Formula, Space group, Functional, Result
Na2LuBiS4, P2/m, DFT-HSE06, computed Eg^dir 2.92 eV
Be4Si2O7Cl2, Cmc21, DFT-HSE06, computed Eg^dir 7.06 eV; ρ 2.64 g cm⁻³; signed distance to the hull of all other phases (positive above) 10 meV per atom
Ba4MnO5, P-1, r2SCAN+U, computed Eg^dir 2.16 eV
BaP2O6, I-42d, DFT-HSE06, computed Eg^dir 6.95 eV